crystal	system	theory	remark	result
amorphous SiO2 with 4.1 OH/nm²	reaction C5H15N2Si* + H* → CH4 + C4H12N2Si* at a full inhibitor layer of tris(dimethylamino)(methyl)silane (bound by SiMe(NMe2)3 + H* → SiC5H15N2* + C2H7N; 1.4 per nm²), 1.45 nm² cell	r2SCAN+rVV10	one patch of a glass that a learned potential made; the saddle may be that of another motion; the slab has a lower form	H–C separation at the saddle point for the bond that forms 1.11 Å; dTS(Si–C) of the bond cleaved in the reaction 2.98 Å; dTS(O–H) of the bond cleaved in the reaction 2.09 Å; lower bound on the imaginary frequency of the transition state 55 1/cm; ΔZPE‡ -0.03 eV
amorphous Al2O3 with 7.2 OH per nm²	reaction C4H11Si* + H* → C4H10 + H2Si* at a full inhibitor layer of butylsilane (bound by SiH3(nBu) + H* → SiC4H11* + H2; 2.7 per nm²), 1.11 nm² cell	r2SCAN+rVV10	one patch of a glass that a learned potential made; the slab has a lower form	H–C separation at the saddle point for the bond that forms 1.23 Å; dTS(Si–C) of the bond cleaved in the reaction 2.12 Å; dTS(O–H) of the bond cleaved in the reaction 1.56 Å; lower bound on the imaginary frequency of the transition state 293 1/cm
Si(100)-(2×1) with each dimer carrying NH2 on one atom and H on the other, NH2 always on the same side of the row	reaction N-H* + InMe3 → N-InMe2* + CH4 (first ligand exchange), 1.18 nm² cell	r2SCAN+rVV10	-	TS distance between the H and C atoms that become bonded 1.51 Å; TS distance between the In and N atoms that become bonded 2.31 Å; TS bond length of the N–H bond that is cleaved 1.22 Å; TS bond length of the In–C bond that is cleaved 2.55 Å; lower bound on the TS imaginary frequency 1131 1/cm
amorphous Si3N4 surface with 4.3 NH2 nm⁻² and 4.3 NH nm⁻²	reaction N-H* + Ru(EtCp)2 → N-Ru(EtCp)* + EtCpH (Ru(EtCp)2 = bis(ethylcyclopentadienyl)ruthenium), 1.16 nm² cell	r2SCAN+rVV10	one patch of a glass that a learned potential made; the slab has a lower form	H–C separation at the saddle point for the bond that forms 1.29 Å; Ru–N separation at the saddle point for the bond that forms 2.11 Å; dTS(N–H) of the bond cleaved in the reaction 1.43 Å; smallest of the 5 scissile ruthenium–carbon bond distances at the transition state 2.17 Å; longest ruthenium–carbon distance in the transition state among the 5 such bonds broken in the reaction 3.17 Å; lower bound on the imaginary frequency of the transition state 1000 1/cm
Cu2O(100) with 5.6 bridging OH per nm² (a model of copper's native oxide)	reaction O-H* + RuCp2 → O-Ru(C5H5)* + CpH (RuCp2 = bis(cyclopentadienyl)ruthenium), 1.43 nm² cell	r2SCAN+rVV10	-	H–C separation at the saddle point for the bond that forms 1.32 Å; Ru–O separation at the saddle point for the bond that forms 2.23 Å; dTS(O–H) of the bond cleaved in the reaction 1.27 Å; lower bound on the imaginary frequency of the transition state 1087 1/cm